Computed values

| formula | space group | case | theory | result | lab value |
|---|---|---|---|---|---|
| Rh2CoAl | - | (11-20) film, about 8 Å thick, with Ga for the outermost Al | r2SCAN meta-GGA | D(E) averaged from about 0.2 eV below to about 0.2 eV above E_F 0.881 states/eV per atom; spin polarization near E_F -0.74 %; largest local spin magnetic moment μ_spin 1.987 Bohr magnetons | - |
| tetragonal PtS | - | - | DFT (PBEsol) | calculated widest DOS gap near the Fermi level E_F 0.457 eV; calculated HOMO-LUMO gap 0.457 eV | optical gap 0.8 eV (300 K, direct) |
| La₃YNi₁₄ | R3m | - | MACE-MPA-0 (machine-learned potential) | cell volume per atom 15 Å³/atom | - |
| Mg₂AuAg | Fm3̄m | (110) surface, slab thickness = 11.5 Å | DFT-LDA | work function φ 4.3 eV | - |
| RhPd3Ge4 | Pm | neutral Pd interstitial, 32-atom cell, from the pure elements | SevenNet-l3i5 (machine-learned potential) | defect formation enthalpy ΔH_f 0.5 eV | - |
| Sc₃InAl₃N₇ | Cm | Pb_Sc (site 3 of 3), 1/9 substitution | HISS | cell spin magnetic moment 1 Bohr magnetons; largest local spin magnetic moment μ_spin 0.215 Bohr magnetons | - |
| Zr₂Mo₂C₃ | P1̄ | Cl_C (next to 3 Mo and 3 Zr), 1/15 substitution | HSE06 hybrid DFT | D(E) averaged from about 0.4 eV below to about 0.4 eV above E_F 0.334 states/eV per atom | - |
| BiTeSe4 | P2/m | - | r2SCAN meta-GGA | D(E) averaged from about 0.2 eV below to about 0.2 eV above E_F 0.507 states/eV per atom | - |